Cr-W-Ni compound Cr<sub>2</sub>WNi<sub>9</sub> (P-3m1) by OFR2 (remark: doubtful: it includes the strain energy of another functional's geometry) => formation energy per atom -0.01 eV per atom
Ti4Si3GeSe4 (I-42m) by hybrid DFT (HSE06) (remark: doubtful: it includes the strain energy of another functional's geometry) => formation energy per atom -0.92 eV per atom